{"formula": "InGaZnO4 (amorphous)", "case": "O atom (bonded to 1 In, 1 Ga and 1 Zn; 2.80 Å from the defect) at interstitial H (charge +1; as a hydroxyl; nearest metals Zn at 2.2 Å, Ga at 2.3 Å, In at 2.4 Å, In at 2.6 Å and Zn at 2.7 Å)", "xc": "DFT-r2SCAN", "remark": "such values missed their lab check; a learned potential made the glass", "¹⁷O C_Q [MHz]": 5.90, "quadrupole asymmetry parameter η": 0.41}